At the r2SCAN+D3(BJ) level, SnZnSe2 (P3m1) (under 6 GPa pressure) shows an average volume per atom of 24 Å3/atom. According to r2SCAN, In2VF6 (C2/m) (FM state) (remark: doubtful: it includes the strain energy of another functional's geometry) has a formation energy from the elements of -2.6 eV per atom. According to r2SCAN, L12 Fe3Ge (+1% (001) biaxial strain) has a D_calc of 8.050 g/cc, a mean nearest-neighbor separation of 2.587 angstrom, a minimum first-shell coordination distance d_min of Ge of 2.587 angstrom, a distance from Ge to its farthest first-shell neighbor of 2.617 angstrom and a strain perpendicular to the (001) plane of -1.354 %. At the r2SCAN level, LaNiO3 (R-3c) (uniaxial strain ε = +1.2% along [1-100]) shows a unit-cell edge length a of 5.461 angstrom, a unit cell dimension c of 13.09 angstrom, a D_calc of 7.318 g/cc, a mean nearest-neighbor separation of 2.033 angstrom, a minimum first-shell coordination distance d_min of Ni of 1.917 angstrom and a distance from Ni to its farthest first-shell neighbor of 1.941 angstrom. When unstrained LaNiO3 (perovskite, R-3c) is measured, a = 3.859 Å (pseudocubic lattice parameter). When unstrained LaNiO3 (rhombohedral, R-3c) is measured, the density is 7.219 g/cm³. According to HSE06, Cs2PbF2Br4 (I4/mmm) (same cell size and shape as Cs2PbF2Cl4) has a CBM effective mass of 0.43 m_e. At the LDA level, BaSrZr2O6 (R3m) (under 15 GPa pressure) (remark: doubtful: the cell's symmetry or starting geometry may have kept it from a lower structure) shows a computed lowest direct bandgap of 3.259 eV. According to r2SCAN, Sc3FeO6 (Cmc21) (spins ferromagnetic) has an average volume per atom of 11 Å3/atom. According to PBEsol, Ni4Au2Ag3 (C2/m) (same cell size and shape as Pd4Au2Ag3) has a spin polarization near the Fermi level of -65.27 % and a highest spin moment of any atom of 0.376 Bohr magnetons. According to HLE17, AgZnGaS3 (Cm) (+1% biaxial strain in the (001) plane) has a CBM effective mass of 0.25 m_e. At the SCAN level, Ba3SnO4 (Amm2) shows a directionally averaged hole effective mass (harmonic mean) of 0.704 m_e and a median photon energy of the optical transitions of 7.024 eV. At the WC level, MgLa2Co2 (Cmmm) (uniaxial strain ε = +2.4% along [001]) shows a density of states N(E) averaged over approximately EF ± 0.2 eV of 1.143 states/eV per atom, a spin polarization near the Fermi level of -26.82 % and a highest spin moment of any atom of 0.793 Bohr magnetons. At the SevenNet-l3i5 (machine-learned potential) level, CaAl2SiO6 (Cc) shows an average volume per atom of 11 Å3/atom.